Calculated properties

Within DD-r2SCANH with spin-orbit coupling, RbAu<sub>3</sub>Se<sub>2</sub> (space group P-3m1) is found to have a DD-r2SCANH minimum direct gap minus fundamental gap of 0.45 eV.
Mn4AsF5 (space group C2) was studied in r2SCAN+U, where its mass density equals 4.52 g/cm3 and its energy above the lowest-energy combination of other phases equals 45 meV/atom.
CsTaS<sub>3</sub> (space group P6<sub>3</sub>/mmc) was studied in HSE06 hybrid DFT, where its atomic volume equals 29 A^3/atom.
Within DD-r2SCANH with spin-orbit coupling, Bi2TeO6 (space group Cmce) is found to have a theoretical VBM–CBM gap of 3.4 eV.
SrCaNCl (space group Imma) was studied in r2SCAN+rVV10, where its atomic volume equals 21 A^3/atom.
ScRh<sub>2</sub>B<sub>2</sub> (space group Fddd) was studied in r2SCAN meta-GGA, where its formation energy from the elements equals -0.6 eV/atom.
Within HSE06 hybrid DFT, NaCdVO<sub>4</sub> (space group Cmcm) is found to have a theoretical VBM–CBM gap of 4.7 eV.
Within r2SCAN meta-GGA, K<sub>2</sub>SrWO<sub>5</sub> (space group Fmm2) is found to have a theoretical VBM–CBM gap of 3.8 eV.
MgGeP<sub>2</sub> (space group Pna2<sub>1</sub>) was studied in r2SCAN+rVV10, under hydrostatic pressure, where its bulk modulus K under hydrostatic loading equals 72 GPa.
Within r2SCAN+rVV10, K4Li3As7Te7O42 (space group P3) is found to have a G of 31 GPa and a Young's modulus of 78 GPa.
AuCrO2 (space group R-3m) was studied in r2SCAN meta-GGA, where its formation energy from the elements equals -1.6 eV/atom.
Within GGA-PBE, Ba<sub>4</sub>MnFe<sub>3</sub>O<sub>12</sub> (space group Im-3) is found to have an atomic volume of 12 A^3/atom.
KSnP (space group R3m) was studied in HSE06 hybrid DFT, where its theoretical VBM–CBM gap equals 1.4 eV.
SrCrO<sub>2</sub> (space group P4/mmm) (transition: Néel) was studied in r2SCAN+U fit to orders, where its θ<sub>CW</sub> (fit to energies of magnetic configurations) equals -1194 K, its width of the magnon spectrum from mapping the energies of magnetic orders onto a spin model equals 115 meV and its spin-wave velocity v<sub>sw</sub> from exchange constants fitted to different magnetic orders equals 46.2 km s⁻¹.
Within r2SCAN+U, CoMnO<sub>3</sub> (space group Cmmm) is found to have a mass density of 5.39 g/cm3 and an energy above the lowest-energy combination of other phases of 140 meV/atom.
HfPH (space group P6<sub>3</sub>/mmc) was studied in GGA-PBE, where its formation energy from the elements equals -0.9 eV/atom.
Within r2SCAN meta-GGA, AgMnVO<sub>4</sub> (space group Pc) is found to have a G of 10.4 GPa and a Young's modulus of 29 GPa.
KPd<sub>2</sub>InTe<sub>4</sub> (space group I-42m) was studied in r2SCAN meta-GGA, where its mass density equals 5.86 g/cm3, its E<sub>coh</sub> per atom equals 3.01 eV/atom and its DOS at E<sub>F</sub> equals 0.29 per eV per atom.
Within r2SCAN meta-GGA, Ba<sub>2</sub>Ag<sub>2</sub>W<sub>3</sub>O<sub>12</sub> (space group P1) is found to have a formation energy from the elements of -2.3 eV/atom.
Within r2SCAN+U, LuCr(BO3)2 (space group R-3) is found to have a theoretical minimum direct energy gap of 3.55 eV.
Within HSE06 hybrid DFT, PtSiS (space group Pca21) is found to have a theoretical VBM–CBM gap of 1.8 eV.
Within the filling of voids (a learned potential's choice of filling), Cr<sub>2</sub>O<sub>3</sub>(AsO<sub>4</sub>) (space group P2<sub>1</sub>) is found to have an incorporated Li content x (atoms/f.u.) of 1.
anti-PbCl2-type Rb<sub>2</sub>Te was studied in r2SCAN+rVV10, where its formation energy from the elements equals -1.2 eV/atom.
HfCl<sub>2</sub> (space group Pnma) was studied in HSE06 hybrid DFT, where its theoretical minimum direct energy gap equals 1.31 eV.
Within r2SCAN meta-GGA, Na<sub>2</sub>InSbS<sub>4</sub> (space group P2/m) is found to have a total magnetic moment per atom of 0.0 Bohr magnetons per atom.
Within r2SCAN+U+rVV10, WBr2F (space group #63) is found to have a largest atomic magnetic moment of 1.42 μB and a net magnetization of 0.00 T.
Within r2SCAN meta-GGA, KIrBi<sub>4</sub> (space group I4/mcm) is found to have a mass density of 9.27 g/cm3, an E<sub>coh</sub> per atom of 2.97 eV/atom and a DOS at E<sub>F</sub> of 0.24 per eV per atom.
Ni<sub>3</sub>Cu (space group R-3m) (u: 7.3, double counting: fixed, kelvin: 600) was studied in PBEsol+DMFT at 600 K with U = 7.3 eV and a fixed double counting, where its magnetic-ion share of the DMFT DOS at the gap edge where that share is smaller (0 if gapless or if a wide band sets the gap) equals 0.0 %.
HgCdTe2 (space group P212121) was studied in r2SCAN+rVV10, where its mass density equals 7.04 g/cm3 and its energy above the lowest-energy combination of other phases equals 38 meV/atom.
CsBF4 (space group I41/amd) was studied in r2SCAN+rVV10, where its total magnetic moment per atom equals 0.0 Bohr magnetons per atom.
Within r2SCAN+rVV10, ThUPdPt<sub>5</sub> (space group P4/mmm) (remark: the magnetic order is undecided) is found to have a total magnetic moment per atom of 0.3 Bohr magnetons per atom.
La<sub>5</sub>MgPdSi<sub>3</sub> (space group Imm2) (non-spin-polarized) was studied in r2SCAN meta-GGA, where its formation energy from the elements equals -0.7 eV/atom.